Calculated properties

When Ir3S8 (space group R-3) is calculated with DFT-r2SCAN, the ratio of bulk modulus to shear modulus is 1.39, the longitudinal sound velocity is 5.69 km/s, the transverse acoustic velocity is 3.44 km/s, the average sound velocity is 3.81 km/s, the Debye temperature is 443 K and the minimum phonon thermal conductivity is 1.1 W/m·K.
We ran DFT-r2SCAN on LaNiPtAl5 (space group Imm2) (remark: metallic, and in good metals electrons carry most of the heat) and found that its ratio of bulk modulus to shear modulus is 1.67, its longitudinal sound velocity is 5.54 km/s, its transverse acoustic velocity is 3.19 km/s, its average sound velocity is 3.55 km/s, its Debye temperature is 404 K and its minimum phonon thermal conductivity is 0.97 W/m·K.
We ran DFT-r2SCAN on Ca2PdPt3 (space group R-3m) (remark: metallic, and in good metals electrons carry most of the heat) and found that its ratio of bulk modulus to shear modulus is 2.34, its longitudinal sound velocity is 4.34 km/s, its transverse acoustic velocity is 2.27 km/s, its average sound velocity is 2.54 km/s, its Debye temperature is 284 K and its minimum phonon thermal conductivity is 0.70 W/m·K.
When La14ScMg (space group P4/mmm) is calculated with DFT-r2SCAN (remark: metallic, and in good metals electrons carry most of the heat), the ratio of bulk modulus to shear modulus is 1.68, the longitudinal sound velocity is 2.77 km/s, the transverse acoustic velocity is 1.59 km/s, the average sound velocity is 1.77 km/s, the Debye temperature is 161 K and the minimum phonon thermal conductivity is 0.31 W/m·K.
We ran DFT-r2SCAN on Y2Co2Sn (space group Cmmm) (remark: metallic, and in good metals electrons carry most of the heat) and found that its ratio of bulk modulus to shear modulus is 1.95, its longitudinal sound velocity is 4.55 km/s, its transverse acoustic velocity is 2.51 km/s, its average sound velocity is 2.80 km/s, its Debye temperature is 303 K and its minimum phonon thermal conductivity is 0.70 W/m·K.
We ran DFT-r2SCAN on Zn2SeS (space group R3m) and found that its ratio of bulk modulus to shear modulus is 2.18, its longitudinal sound velocity is 4.91 km/s, its transverse acoustic velocity is 2.62 km/s, its average sound velocity is 2.93 km/s, its Debye temperature is 315 K and its minimum phonon thermal conductivity is 0.74 W/m·K.
We ran DFT-r2SCAN on CaYAuGa (space group P4mm) (remark: metallic, and in good metals electrons carry most of the heat) and found that its ratio of bulk modulus to shear modulus is 1.86, its longitudinal sound velocity is 3.83 km/s, its transverse acoustic velocity is 2.14 km/s, its average sound velocity is 2.38 km/s, its Debye temperature is 248 K and its minimum phonon thermal conductivity is 0.55 W/m·K.
We ran DFT-r2SCAN on VRh4Zn2Sn (space group P4/mmm) (remark: metallic, and in good metals electrons carry most of the heat) and found that its ratio of bulk modulus to shear modulus is 2.56, its longitudinal sound velocity is 5.41 km/s, its transverse acoustic velocity is 2.74 km/s, its average sound velocity is 3.07 km/s, its Debye temperature is 377 K and its minimum phonon thermal conductivity is 1.0 W/m·K.
As measured, Sb (R-3m) has a longitudinal speed of sound of 3.4 km/s, a transverse speed of sound of 1.73 km/s (293 K) and a Debye temperature of 211 K (low-temperature value). When simple cubic antimony is calculated with r²SCAN+rVV10 (remark: metallic, and in good metals electrons carry most of the heat), the ratio of bulk modulus to shear modulus is 2.09, the longitudinal sound velocity is 3.86 km/s, the transverse acoustic velocity is 2.09 km/s, the average sound velocity is 2.33 km/s, the Debye temperature is 225 K and the minimum phonon thermal conductivity is 0.47 W/m·K.
When MgCuAu6 (space group P4/mmm) is calculated with DFT-r2SCAN (remark: metallic, and in good metals electrons carry most of the heat), the ratio of bulk modulus to shear modulus is 6.13, the longitudinal sound velocity is 3.29 km/s, the transverse acoustic velocity is 1.21 km/s, the average sound velocity is 1.37 km/s, the Debye temperature is 160 K and the minimum phonon thermal conductivity is 0.49 W/m·K.
We ran DFT-r2SCAN on Sc2Ni3IrSi4 (space group P-4m2) (remark: metallic, and in good metals electrons carry most of the heat) and found that its ratio of bulk modulus to shear modulus is 2.24, its longitudinal sound velocity is 6.41 km/s, its transverse acoustic velocity is 3.39 km/s, its average sound velocity is 3.79 km/s, its Debye temperature is 468 K and its minimum phonon thermal conductivity is 1.3 W/m·K.
When PrFeO3 (space group Pnma) is calculated with r²SCAN+U, the ratio of bulk modulus to shear modulus is 2.13, the longitudinal sound velocity is 6.60 km/s, the transverse acoustic velocity is 3.55 km/s, the average sound velocity is 3.96 km/s, the Debye temperature is 514 K and the minimum phonon thermal conductivity is 1.4 W/m·K.
We ran DFT-r2SCAN on Hf2TiSe4 (space group C2/m) (remark: metallic, and in good metals electrons carry most of the heat) and found that its ratio of bulk modulus to shear modulus is 1.55, its longitudinal sound velocity is 4.09 km/s, its transverse acoustic velocity is 2.41 km/s, its average sound velocity is 2.67 km/s, its Debye temperature is 285 K and its minimum phonon thermal conductivity is 0.64 W/m·K.
When C7H6Br2N4Zn (space group P21/c) is calculated with r²SCAN+rVV10, the ratio of bulk modulus to shear modulus is 2.30, the longitudinal sound velocity is 3.27 km/s, the transverse acoustic velocity is 1.72 km/s, the average sound velocity is 1.92 km/s, the Debye temperature is 245 K and the minimum phonon thermal conductivity is 0.69 W/m·K.
We ran DFT-r2SCAN on Ni3IrPt4 (space group I4/mmm) (remark: metallic, and in good metals electrons carry most of the heat) and found that its ratio of bulk modulus to shear modulus is 2.31, its longitudinal sound velocity is 4.73 km/s, its transverse acoustic velocity is 2.48 km/s, its average sound velocity is 2.77 km/s, its Debye temperature is 346 K and its minimum phonon thermal conductivity is 0.95 W/m·K.
When TaFe6P4 (space group P-6m2) is calculated with DFT-r2SCAN (remark: metallic, and in good metals electrons carry most of the heat), the ratio of bulk modulus to shear modulus is 1.59, the longitudinal sound velocity is 5.89 km/s, the transverse acoustic velocity is 3.45 km/s, the average sound velocity is 3.82 km/s, the Debye temperature is 502 K and the minimum phonon thermal conductivity is 1.4 W/m·K.
We ran r²SCAN+rVV10 on Ba2Sr2Sb2O (space group I4/mmm) and found that its ratio of bulk modulus to shear modulus is 1.56, its longitudinal sound velocity is 3.94 km/s, its transverse acoustic velocity is 2.32 km/s, its average sound velocity is 2.57 km/s, its Debye temperature is 239 K and its minimum phonon thermal conductivity is 0.47 W/m·K.
We ran DFT-r2SCAN on YAgZnAl (space group F-43m) (remark: metallic, and in good metals electrons carry most of the heat) and found that its ratio of bulk modulus to shear modulus is 2.83, its longitudinal sound velocity is 4.51 km/s, its transverse acoustic velocity is 2.21 km/s, its average sound velocity is 2.48 km/s, its Debye temperature is 278 K and its minimum phonon thermal conductivity is 0.70 W/m·K.
We ran DFT-r2SCAN on Ba2Mg2B2TeO10 (space group Cmce) and found that its ratio of bulk modulus to shear modulus is 2.45, its longitudinal sound velocity is 5.84 km/s, its transverse acoustic velocity is 3.00 km/s, its average sound velocity is 3.36 km/s, its Debye temperature is 434 K and its minimum phonon thermal conductivity is 1.2 W/m·K.
When PuOsB4 (space group Pbam) is calculated with DFT-r2SCAN (remark: metallic, and in good metals electrons carry most of the heat), the ratio of bulk modulus to shear modulus is 1.22, the longitudinal sound velocity is 6.31 km/s, the transverse acoustic velocity is 3.95 km/s, the average sound velocity is 4.35 km/s, the Debye temperature is 595 K and the minimum phonon thermal conductivity is 1.7 W/m·K.
When Ca2Ga2SiO6(OH)2 (space group I-42m) is calculated with DFT-r2SCAN, the ratio of bulk modulus to shear modulus is 2.19, the longitudinal sound velocity is 6.61 km/s, the transverse acoustic velocity is 3.52 km/s, the average sound velocity is 3.93 km/s, the Debye temperature is 513 K and the minimum phonon thermal conductivity is 1.5 W/m·K.
We ran DFT-r2SCAN on ScZrFeRh (space group P4mm) (remark: metallic, and in good metals electrons carry most of the heat) and found that its ratio of bulk modulus to shear modulus is 2.13, its longitudinal sound velocity is 5.47 km/s, its transverse acoustic velocity is 2.94 km/s, its average sound velocity is 3.28 km/s, its Debye temperature is 385 K and its minimum phonon thermal conductivity is 0.98 W/m·K.
We ran DFT-r2SCAN on Ca2Pd2Ge3 (space group Cmcm) (remark: metallic, and in good metals electrons carry most of the heat) and found that its ratio of bulk modulus to shear modulus is 1.80, its longitudinal sound velocity is 4.95 km/s, its transverse acoustic velocity is 2.80 km/s, its average sound velocity is 3.11 km/s, its Debye temperature is 343 K and its minimum phonon thermal conductivity is 0.81 W/m·K.
We ran DFT-r2SCAN on Mg5MnS6 (space group C2/m) and found that its ratio of bulk modulus to shear modulus is 1.45, its longitudinal sound velocity is 7.30 km/s, its transverse acoustic velocity is 4.38 km/s, its average sound velocity is 4.84 km/s, its Debye temperature is 554 K and its minimum phonon thermal conductivity is 1.3 W/m·K.
When BaHg (space group Pm-3m) is calculated with DFT-r2SCAN (remark: metallic, and in good metals electrons carry most of the heat), the ratio of bulk modulus to shear modulus is 1.83, the longitudinal sound velocity is 2.45 km/s, the transverse acoustic velocity is 1.38 km/s, the average sound velocity is 1.53 km/s, the Debye temperature is 138 K and the minimum phonon thermal conductivity is 0.26 W/m·K.
We ran DFT-r2SCAN on Y2FeNiAl4 (space group Amm2) (remark: metallic, and in good metals electrons carry most of the heat) and found that its ratio of bulk modulus to shear modulus is 1.68, its longitudinal sound velocity is 5.93 km/s, its transverse acoustic velocity is 3.41 km/s, its average sound velocity is 3.79 km/s, its Debye temperature is 430 K and its minimum phonon thermal conductivity is 1.0 W/m·K.
We ran DFT-r2SCAN on TmMnGe (space group P-62m) (remark: metallic, and in good metals electrons carry most of the heat) and found that its ratio of bulk modulus to shear modulus is 1.56, its longitudinal sound velocity is 4.30 km/s, its transverse acoustic velocity is 2.53 km/s, its average sound velocity is 2.80 km/s, its Debye temperature is 312 K and its minimum phonon thermal conductivity is 0.73 W/m·K.
When Y2Pt4Al5 (space group Fmmm) is calculated with DFT-r2SCAN (remark: metallic, and in good metals electrons carry most of the heat), the ratio of bulk modulus to shear modulus is 2.10, the longitudinal sound velocity is 4.95 km/s, the transverse acoustic velocity is 2.67 km/s, the average sound velocity is 2.98 km/s, the Debye temperature is 338 K and the minimum phonon thermal conductivity is 0.83 W/m·K.
We ran DFT-r2SCAN on Rb3LaAs2O6 (space group P-3m1) and found that its ratio of bulk modulus to shear modulus is 1.70, its longitudinal sound velocity is 3.99 km/s, its transverse acoustic velocity is 2.29 km/s, its average sound velocity is 2.55 km/s, its Debye temperature is 279 K and its minimum phonon thermal conductivity is 0.65 W/m·K.
When RuPtGaAl (space group Pmmm) is calculated with DFT-r2SCAN (remark: metallic, and in good metals electrons carry most of the heat), the ratio of bulk modulus to shear modulus is 2.17, the longitudinal sound velocity is 5.48 km/s, the transverse acoustic velocity is 2.93 km/s, the average sound velocity is 3.27 km/s, the Debye temperature is 406 K and the minimum phonon thermal conductivity is 1.1 W/m·K.
When MgCuAu2 (space group P4/mmm) is calculated with DFT-r2SCAN (remark: metallic, and in good metals electrons carry most of the heat), the ratio of bulk modulus to shear modulus is 3.92, the longitudinal sound velocity is 3.59 km/s, the transverse acoustic velocity is 1.56 km/s, the average sound velocity is 1.77 km/s, the Debye temperature is 210 K and the minimum phonon thermal conductivity is 0.59 W/m·K.
When LaPt3S4 (space group Pm-3n) is calculated with DFT-r2SCAN (remark: metallic, and in good metals electrons carry most of the heat), the ratio of bulk modulus to shear modulus is 3.09, the longitudinal sound velocity is 4.40 km/s, the transverse acoustic velocity is 2.09 km/s, the average sound velocity is 2.35 km/s, the Debye temperature is 262 K and the minimum phonon thermal conductivity is 0.67 W/m·K.